{"formula": "HgZn₃STe₃", "sg": "Amm2, orthorhombic", "case": "neutral Te-site vacancy (next to 4 Zn), vs. pure elements, 32 atoms/cell", "xc": "PBEsol", "formation energy [eV]": 3.0}
{"formula": "ZnIn₂", "sg": "Fm3̄m, cubic", "case": "neutral interstitial O atom, Zn-rich environment, 24 atoms per supercell", "xc": "SevenNet-l3i5 (machine-learned potential)", "remark": "doubtful", "formation energy [eV]": -1.5}
{"formula": "Ga2AlAs3", "sg": "R3", "case": "neutral Al vacancy (site 1 of 2), 48-atom cell, from the pure elements", "xc": "r2SCAN", "formation energy [eV]": 4.3}
{"formula": "IrCu₇", "sg": "Fm3̄m, cubic", "case": "neutral Cu on the Ir site, Cu-rich environment, 32 atoms per supercell", "xc": "SOGGA", "remark": "doubtful: it includes the strain energy of another functional's geometry", "formation energy [eV]": 0.1}
{"formula": "SrRh6SiAs3", "sg": "P-6m2", "case": "neutral Rh interstitial, 33-atom cell, from the pure elements", "xc": "AM05", "remark": "doubtful: it includes the strain energy of another functional's geometry", "formation energy [eV]": 4.0}
{"formula": "Zr₄GaC₂", "sg": "Cmcm, orthorhombic", "case": "neutral Ga-site vacancy, vs. pure elements, 42 atoms/cell", "xc": "r2SCAN", "formation energy [eV]": 2.8}
{"formula": "Ba3AuGa", "sg": "Fmmm", "case": "neutral Ga vacancy, 30-atom cell, from the pure elements", "xc": "PBEsol", "formation energy [eV]": 1.7}
{"formula": "ZrVF₆", "sg": "I4/mmm, tetragonal", "case": "neutral Zr-site vacancy, vs. pure elements, 32 atoms/cell", "xc": "r2SCAN", "remark": "doubtful", "formation energy [eV]": 9.7}
{"formula": "CaPdIn₅", "sg": "P4/mmm, tetragonal", "case": "neutral Ca-site vacancy, vs. pure elements, 28 atoms/cell", "xc": "PET-OMat-S (machine-learned potential)", "formation energy [eV]": 1.7}
{"formula": "AlBr₄", "sg": "P1̄, triclinic", "case": "neutral interstitial Li atom, vs. pure elements, 30 atoms/cell", "xc": "r2SCAN+D3(BJ)", "formation energy [eV]": -2.1}
{"formula": "HfNbCSn", "sg": "P3̄m1, trigonal", "case": "neutral C-site vacancy (next to 6 Hf), vs. pure elements, 32 atoms/cell", "xc": "PBEsol", "formation energy [eV]": 3.3}
{"formula": "Co₄Cu", "sg": "I4/mmm, tetragonal", "case": "neutral Cu-site vacancy, Cu-rich environment, 25 atoms per supercell", "xc": "PET-OMat-S (machine-learned potential)", "formation energy [eV]": 1.4}
{"formula": "TiCoNi₄Al₄", "sg": "P1, triclinic", "case": "neutral Ni-site vacancy (next to 6 Al and 2 Ti), vs. pure elements, 30 atoms/cell", "xc": "r2SCAN", "formation energy [eV]": 1.3}
{"formula": "Ca₂Pt₄Zn₃Ga", "sg": "P4̄m2, tetragonal", "case": "neutral Ca-site vacancy, vs. pure elements, 30 atoms/cell", "xc": "MS0", "remark": "doubtful: it includes the strain energy of another functional's geometry", "formation energy [eV]": 3.9}
{"formula": "Rh₄Zn₃Sb", "sg": "I4/mmm, tetragonal", "case": "neutral Zn on the Sb site, vs. pure elements, 32 atoms/cell", "xc": "PBEsol", "formation energy [eV]": 0.3}
{"formula": "RbMg₄Bi₃", "sg": "P4/mmm, tetragonal", "case": "neutral interstitial Mg, vs. pure elements, 32 atoms/cell", "xc": "PBEsol", "remark": "doubtful", "formation energy [eV]": 0.7}
{"formula": "TaRh", "sg": "P4/nmm, tetragonal", "case": "neutral interstitial O atom, Rh-rich environment, 32 atoms per supercell", "xc": "PBEsol", "formation energy [eV]": -2.4}
{"formula": "BaPt4Pd8", "sg": "C2/m", "case": "neutral Pt-on-Pd antisite (14-fold site), 26-atom cell, from the pure elements", "xc": "PBEsol", "formation energy [eV]": 0.1}
{"formula": "InGa₇N₇As", "sg": "Pm, monoclinic", "case": "neutral N-site vacancy (site 6 of 7), vs. pure elements, 32 atoms/cell", "xc": "HSE06", "remark": "doubtful: it includes the strain energy of another functional's geometry", "formation energy [eV]": 0.0}
{"formula": "Ca6ZrSe8", "sg": "Fm-3m", "case": "neutral Zr-on-Ca antisite, 30-atom cell, from the pure elements", "xc": "r2SCAN+D3(BJ)", "remark": "doubtful: it includes the strain energy of another functional's geometry", "formation energy [eV]": 2.7}
{"formula": "Zr2TaSe5Te", "sg": "P1", "case": "neutral Ta interstitial, 36-atom cell, from the pure elements", "xc": "TM", "remark": "doubtful: it includes the strain energy of another functional's geometry", "formation energy [eV]": 0.2}
{"formula": "Mo2RhPt", "sg": "Pmm2", "case": "neutral Pt-on-Rh antisite, 32-atom cell, from the pure elements", "xc": "r2SCAN", "formation energy [eV]": -0.4}
{"formula": "LaY4Se5", "sg": "R-3m", "case": "neutral Y vacancy (site 1 of 2), 30-atom cell, from the pure elements", "xc": "MACE-MPA-0 (machine-learned potential)", "formation energy [eV]": 0.5}
{"formula": "WMnFeAl", "sg": "F4̄3m, cubic", "case": "neutral Mn on the W site, vs. pure elements, 32 atoms/cell", "xc": "BEEF-vdW", "remark": "doubtful: it includes the strain energy of another functional's geometry", "formation energy [eV]": 0.6}